Simulation summary

| Crystal | Space group | Case | Method | Remark | Result |
|---|---|---|---|---|---|
| C-type Y2O3 | - | H interstitial defect, charge +1, C1 symmetry, local vibrational mode: the highest of 3, mainly a stretch of O-H | r2SCAN meta-GGA | - | proportion of the vibrational mode's kinetic energy localised on the hydrogen of the defect 0.94; modal KE fraction (O neighbour, 0.99 Å from defect H) 0.06; angle between ⟨111⟩ and the displacement of the defect H atom 10 ° |
| monoclinic ZrO2 | P21/c | N interstitial defect, charge +3, C1 symmetry, local vibrational mode: the 2nd highest of 3, mainly a stretch of O-N | r2SCAN meta-GGA | - | proportion of the vibrational mode's kinetic energy localised on the nitrogen of the defect 0.63; modal KE fraction (O neighbour, 1.28 Å from defect N) 0.31; modal KE fraction (O neighbour, 1.26 Å from defect N) 0.04 |
| HfZrO4 | Pc | H-F pair (H_i–F_O), polar orthorhombic phase, Hf and Zr in alternate (001) planes, charge 0, at a 3-fold site of O, C1 symmetry, local vibrational mode: the 3rd highest of 3 | r2SCAN meta-GGA | - | proportion of the vibrational mode's kinetic energy localised on the hydrogen of the defect 0.89; modal KE fraction (O neighbour, 2.20 Å from defect H) 0.04; modal KE fraction (O neighbour, 2.26 Å from defect H) 0.03 |
| monoclinic HfO2 | P21/c | H-Sr pair (H_i–Sr_Hf), charge -1, C1 symmetry, local vibrational mode: the 2nd highest of 2, a bend or wag of H across its bond to O | r2SCAN meta-GGA | - | proportion of the vibrational mode's kinetic energy localised on the hydrogen of the defect 0.85; modal KE fraction (O neighbour, 0.97 Å from defect H) 0.07 |
| alpha-Al2O3 | R-3c | Ge-C pair (Ge_Al–C_O), charge -1, C1 symmetry, local vibrational mode: the highest of 2 | r2SCAN meta-GGA | - | proportion of the vibrational mode's kinetic energy localised on the carbon of the defect 0.87; modal KE fraction (Al neighbour, 1.86 Å from defect C) 0.04; kinetic energy fraction of the mode localized on a Ge neighbor at 1.77 Å from the defect C 0.03; vibration angle of the defect's C atom with respect to the c-axis 51 ° |
| wurtzite ZnO | P63mc | N-Li pair (N_O–Li_Zn), charge -1, C3v symmetry, local vibrational mode: the highest of 4, 2-fold degenerate | r2SCAN meta-GGA | - | proportion of the vibrational mode's kinetic energy localised on the nitrogen of the defect 0.82; maximum kinetic energy distribution (KED) fraction among the 3 zinc atoms 1.92 Å from the defect's nitrogen 0.03; 2nd highest kinetic energy distribution (KED) fraction among the 3 zinc atoms 1.92 Å from the defect's nitrogen 0.03; kinetic energy fraction of the mode localised on the 3rd largest contributor of the 3 Zn neighbours at 1.92 Å from the defect N 0.03 |
| alpha-quartz SiO2 | P3221 | C on Si's site next to a vacancy of Si, charge -4, C1 symmetry, local vibrational mode: the highest of 2, mainly a stretch of O-C | r2SCAN meta-GGA | the structure may be metastable in r2SCAN | proportion of the vibrational mode's kinetic energy localised on the carbon of the defect 0.65; modal KE fraction (O neighbour, 1.20 Å from defect C) 0.34; vibration angle of the defect's C atom with respect to the c-axis 62 ° |
| 4H-SiC | P63mc | C on Si's site next to Ti on Si's site, 4H polytype, charge 0, C1 symmetry, local vibrational mode: the 3rd highest of 5 found about its light atoms, in a phonon gap | r2SCAN meta-GGA | the defect has a further local mode, which wasn't calculated | modal kinetic energy fraction (one C at 1.69 Å from the defect C) 0.32; proportion of the vibrational mode's kinetic energy localised on the carbon of the defect 0.14; modal kinetic energy fraction (one C at 1.63 Å from the defect C) 0.10; modal kinetic energy fraction (one C at 1.70 Å from the defect C) 0.09; fraction of the mode's kinetic energy on a nearby C atom 0.06; modal kinetic energy fraction (one C at 1.66 Å from the defect C) 0.03 |
| zinc-blende SiGe | F-43m | interstitial B, an ordered alloy, charge -1, Cs symmetry, local vibrational mode: the 4th highest of 5 found about its light atoms, in a phonon gap | r2SCAN meta-GGA | the defect has a further local mode, which wasn't calculated; may depend on the cell's size and k-points | kinetic energy fraction of the mode localized on the larger contributor of the 2 Si neighbors at 2.03 Å from the defect B 0.21; fraction of the mode's kinetic energy on a Si atom 2.03 Å from the defect's B atom (smaller fraction of 2 such atoms) 0.20; proportion of the vibrational mode's kinetic energy localised on the boron of the defect 0.12; fraction of the mode's kinetic energy on a nearby Ge atom (larger contribution of 2 such atoms) 0.08; modal KE fraction (nearby Ge, lower value of 2) 0.08; kinetic energy fraction of the mode localized on a Si neighbor at 2.06 Å from the defect B 0.04 |
| zinc blende AlAs | F-43m | H-O pair (H_i–O_As), charge 0, Cs symmetry, local vibrational mode: the 10th highest of 10 found about its light atoms, in a phonon gap | r2SCAN meta-GGA | further local modes may be missing | modal KE fraction (Al neighbour, 1.86 Å from defect H) 0.33; fraction of the mode's kinetic energy on a nearby As atom 0.21; proportion of the vibrational mode's kinetic energy localised on the oxygen of the defect 0.11; modal KE fraction (Al neighbour, 1.69 Å from defect H) 0.05 |
| wurtzite GaN | P63mc | H-B pair (H_i–B_Ga), charge +1, Cs symmetry, local vibrational mode: the 11th highest of 13, in a phonon gap | r2SCAN meta-GGA | - | highest single-atom kinetic energy fraction of the mode among 3 N neighbors at 1.52 Å from the defect B atom 0.20; proportion of the vibrational mode's kinetic energy localised on the boron of the defect 0.19; modal KE fraction (N neighbour, 1.01 Å from defect H) 0.13; proportion of the vibrational mode's kinetic energy carried by an N neighbour 1.52 Å away from the B of the defect (2nd greatest share of 3 such neighbours) 0.12; mode kinetic energy fraction on N at 1.52 Å from the defect B atom (3rd highest value among 3 such neighbors) 0.12 |
| diamond cubic Si | - | C-Pt pair (C_i–Pt_Si), charge +1, Cs symmetry, local vibrational mode: the 2nd highest of 2 | r2SCAN meta-GGA | - | proportion of the vibrational mode's kinetic energy localised on the carbon of the defect 0.72; kinetic energy fraction of the mode localized on a Si neighbor at 1.84 Å from the defect C 0.16; kinetic energy fraction of the mode localized on a Si neighbor at 1.81 Å from the defect C 0.12; angle between ⟨100⟩ and the displacement of the defect C atom 13 ° |
| cuprite Cu2O | - | N incorporated on the O sublattice, charge -1, Td symmetry, local vibrational mode: the only one, 3-fold degenerate | r2SCAN meta-GGA | - | proportion of the vibrational mode's kinetic energy localised on the nitrogen of the defect 0.79; kinetic energy fraction of the mode localized on a Cu neighbor at 1.80 Å from the defect N 0.04; maximum kinetic energy distribution (KED) fraction among the 3 copper atoms 1.81 Å from the defect's nitrogen 0.04; 2nd highest kinetic energy distribution (KED) fraction among the 3 copper atoms 1.81 Å from the defect's nitrogen 0.04; kinetic energy fraction of the mode localised on the 3rd largest contributor of the 3 Cu neighbours at 1.81 Å from the defect N 0.04 |
| β-Si3N4 | P63/m | C on Si's site next to Hf on Si's site, charge -3, C1 symmetry, local vibrational mode: the 2nd highest of 2 found about its light atoms | r2SCAN meta-GGA | the defect has a further local mode, which wasn't calculated; may lie within the host's longitudinal optical band | proportion of the vibrational mode's kinetic energy localised on the carbon of the defect 0.46; modal KE fraction (N neighbour, 1.43 Å from defect C) 0.36; modal KE fraction (N neighbour, 1.38 Å from defect C) 0.10; vibration angle of the defect's C atom with respect to the c-axis 78 ° |
| beta-Ga2O3 | C2/m | H-Ca pair (H_i–Ca_Ga), charge 0, at a 6-fold site of Ga, C1 symmetry, local vibrational mode: the 2nd highest of 3, a bend or wag of H across its bond to O | r2SCAN meta-GGA | - | proportion of the vibrational mode's kinetic energy localised on the hydrogen of the defect 0.96; modal KE fraction (O neighbour, 1.00 Å from defect H) 0.03 |
| InGaZnO4 | P2/m | Al on Ga's site next to interstitial O, Ga and Zn ordered in rows, charge +1, C1 but nearly Cs symmetry, local vibrational mode: the highest of 3, mainly a stretch of O-O | r2SCAN meta-GGA | - | fraction of the mode's kinetic energy on one O atom 1.34 Å from the defect O atom 0.49; proportion of the vibrational mode's kinetic energy localised on the oxygen of the defect 0.49 |
| rutile SnO2 | P42/mnm | interstitial H, charge +1, Cs symmetry, local vibrational mode: the 2nd highest of 3, a bend or wag of H across its bond to O | r2SCAN meta-GGA | - | proportion of the vibrational mode's kinetic energy localised on the hydrogen of the defect 0.96; modal KE fraction (O neighbour, 0.99 Å from defect H) 0.03; vibration angle of the defect's H atom with respect to the c-axis 90 ° |
| HfSiO4 | I41/amd | vacancy-Si pair (V_O–Si_Hf), charge +2, Cs symmetry, local vibrational mode: the 5th highest of 5, mostly of atoms other than the defect's Si, in a phonon gap | r2SCAN meta-GGA | may lie within the host's longitudinal optical band | mode kinetic energy fraction on O at 1.89 Å from the defect Si atom (3rd highest value among 3 such neighbors) 0.03 |
| MgO | Fm-3m | H-B pair (H_i–B_Mg), charge 0, C3v symmetry, local vibrational mode: the 2nd highest of 4, a bend or wag of H across its bond to B, 2-fold degenerate | r2SCAN meta-GGA | - | proportion of the vibrational mode's kinetic energy localised on the hydrogen of the defect 0.93 |